With r²SCAN, we obtain for AcHfO₅Sc (space group Pbam) a ρ of 7.62 g/cm³ and a crystal binding energy relative to isolated atoms of 7.31 eV per atom.

With r²SCAN+U, we obtain for Na4LiMnOF5 (space group R3m) an E_f of -2.77 eV per atom.